Simulation summary

alpha-trisilicon tetranitride, carbon at the silicon position, 6c Wyckoff site, 4 N neighbors, mean distance 1.74 Å by r2SCAN => unpaired-spin count for q = +1 1
4H-SiC [P63mc], Cu on Si's site, 4H polytype, hexagonal (h) Si site, charge -2, 1 unpaired electron, no free-carrier scattering, 1e20 defects/cm³, averaged over directions by PBEsol (partly with r²SCAN force constants) + T-matrix and Boltzmann transport (remark: the same calculation in r2SCAN missed its lab check on dopants that give free carriers; the defect's scattering is probably a little low; leaves out scattering by the defect's spin or reorientation; rough, as its electronic state depends on the k-points; sensitive to a small gap between the defect's levels) => lattice thermal conductivity at room temperature with a boundary scattering length of 20 nm 22.4 W m⁻¹ K⁻¹, lattice thermal conductivity at room temperature with a boundary scattering length of 100 nm 42.8 W m⁻¹ K⁻¹, lattice thermal conductivity at room temperature with a boundary scattering length of 1000 nm 67.9 W m⁻¹ K⁻¹
Pca2₁ ZrO2 with 12.5% Sc on cation sites, compensated by vacancies on 3.12% of O sites, single-domain (001) epitaxial film at 0% in-plane biaxial strain, single Zr28Sc4O62 SQS, 1 ∥ long axis, 3 ∥ polarization defined relative to the fluorite phase by LDA (remark: not checked against measurements; the polar phase is strongly distorted; functionals disagree widely) => piezoelectric coefficient e33 0.59 C m⁻²
P21/c-phase ZrO2 doped with strontium (3.12% of cations), with oxygen vacancies on 1.56% of oxygen sites for charge compensation and on another 3.12% without compensation, fully relaxed, single Zr31SrO61 SQS by HSE06 (remark: not checked against measurements) => minimum pseudocubic lattice parameter 5.153 Å, intermediate pseudocubic lattice parameter 5.207 Å, length of the longest pseudocubic cell edge 5.320 Å
SiO2 (amorphous, OH coverage 4.1 nm⁻²), reaction O-H* + O-As(NMe2)2* → (O)2As(NMe2)* + HNMe2 (later ligand exchange; following O-H* + As(NMe2)3 → O-As(NMe2)2* + HNMe2; the grafted As is bonded to one O of the surface), simulation cell of area 1.45 nm² by r²SCAN+rVV10 (remark: one patch of a glass that a learned potential made) => ΔZPE (reactants → separated products) -0.03 eV
bare AlN(10-10) surface, band of the antisymmetric N-C stretch of CH3 bonded to N (one mode per cell) at the reacting site after the step SiMe3(NMe2) → SiMe3* + NMe2*, simulation cell of 0.9 nm² by PBEsol (remark: the product may have lower forms) => average interatomic distance in the bonds that stretch 1.442 Å
V monomer on Ti(0001) by PBEsol (remark: the program warned about an electronic state) => adatom–Ti bond length (shortest) at the most stable site 2.46 Å, adsorption height at the most stable site, measured from the clean surface's topmost atom 1.74 Å, adatom spin moment magnitude (Hirshfeld) at the preferred adsorption site 2.33 Bohr magnetons
baddeleyite-type hafnium(IV) oxide, nitrogen at the oxygen position paired with tin at the hafnium position, charge +2, spin 1/2, on the O site with 3 Hf at a mean 2.08 Å, about C1 symmetry, nucleus: O with 1 N at 1.39 Å and 3 Hf at 2.25 to 2.28 Å, 1.39 Å from the atom with the most spin by HSE06 => p-projected spin magnetization within the atom's PAW sphere 0.081 electrons
non-crystalline In-Ga oxide of metal composition In:Ga = 1:5, mean spectrum of 8 random O atoms, quenched structure 8, no defects, broadening of 1 eV, energy axis shifted so the ZnO peak matches experiment by r²SCAN with a full core hole (remark: such values missed their lab check; a learned potential made the glass) => O K-edge XANES onset energy at σ = 0.25 Mb 532.60 eV, center of gravity of the O K-edge absorption from 528 to 548 eV 538.81 eV, energy position E_max of the only O K-edge XAS maximum 534.6 eV
non-crystalline In-Zn oxide of metal composition In:Zn = 1:2, O atom (of a hydroxyl; neighbours Zn at 2.09 Å (which has 5 O), In at 2.15 Å (5 O), In at 2.16 Å (5 O); H at 0.995 Å; 0.99 Å from the defect) at interstitial H (charge -1; as a hydroxyl; nearest metals Zn at 2.2 Å, Zn at 2.5 Å, Zn at 2.6 Å, In at 2.8 Å and In at 2.9 Å) by HSE06 on r²SCAN geometries (remark: such values missed their lab check; a learned potential made the glass; it may ionize in a larger cell; metals trap two of the electrons, and in HSE06 such forms are almost never as stable as charge +1) => ¹⁷O quadrupole coupling constant (C_Q) -5.12 MHz, EFG asymmetry parameter η 0.12
NbAl3 [I4/mmm], Ag migration by the vacancy mechanism, on Al's site, paired with a vacancy of Al by PBEsol on r²SCAN geometries (remark: not checked against measurements; activation energies built on it missed their lab check) => in-plane migration barrier, (001) plane 1.48 eV, upper bound on the 3D migration barrier 1.64 eV, maximum saddle-point energy of the dopant-moving jumps, with the lowest dopant–vacancy pair as zero 1.51 eV
homogeneous gas reaction SiHCl3 + GeH3 → SiHCl2 + GeH3Cl (abstraction route) by transition-state theory with Eckart tunneling on ωB97M-V//ωB97X-D3(BJ) => log10 per-collision reaction probability (HPL, 100 °C) -16.6, log10 per-collision reaction probability (HPL, 200 °C) -13.8, log10 per-collision reaction probability (HPL, 300 °C) -11.9, log10 per-collision reaction probability (HPL, 400 °C) -10.6
O* on Ru(0001) with 2.9 pre-adsorbed CH2CHCH2* per nm², A = 1.02 nm² by RPBE//rev-vdW-DF2 (remark: the same calculation in rev-vdW-DF2 missed its lab check on clean surfaces) => reaction energy of formation from gaseous H2O and gaseous H2 -0.27 eV, adsorption energy penalty vs. the clean surface (positive = weaker binding) -0.09 eV
Ge-H oxidation of GeH3-H by H2SO5(aq), 3 extra waters included explicitly, relative to the preassociated etchant at 1 M, single-step oxidation path by ωB97M-V/SMD//B3LYP-D4 (remark: this method missed its lab check; probably too high, as this functional overestimates saddles with a long O-O bond) => electronic energy of the transition state relative to the separated reactants (Ge-O forms, H-O forms, Ge-H breaks, O-O breaks and H transfer) 101.6 kJ/mol
monoclinic zirconium(IV) oxide, interstitial nitrogen atom, N↑ − N↓ equivalent to 1 μB at q = +4 and 0 μB at q = +3, higher-lying local minimum at q = +3 by HISS (remark: one charge is never the lowest (negative U); such values missed their lab check) => lattice relaxation energy in charge state +4, starting from the relaxed structure of charge state +3 1.78 eV, Huang–Rhys factor S for relaxation in charge state +4 from the geometry of charge state +3 34, effective harmonic phonon energy of the q = +4 potential energy curve in the +4/+3 configuration coordinate diagram 50 meV, lattice relaxation energy in charge state +3, starting from the relaxed structure of charge state +4 1.98 eV, Huang–Rhys factor S for relaxation in charge state +3 from the geometry of charge state +4 33, effective harmonic phonon energy of the q = +3 potential energy curve in the +4/+3 configuration coordinate diagram 57 meV
non-crystalline Ga-Zn oxide of metal composition Ga:Zn = 1:1, O atom (bonded to 1 Ga and 2 Zn; 3.85 Å from the defect) at interstitial H (charge +1; as a hydroxyl; nearest metals Ga at 2.4 Å, Zn at 2.6 Å, Ga at 3.2 Å, Zn at 3.4 Å and Zn at 3.6 Å) by LAK on r²SCAN geometries (remark: such values missed their lab check; a learned potential made the glass; includes a lasting rearrangement of the glass) => ¹⁷O quadrupole coupling constant (C_Q) 4.56 MHz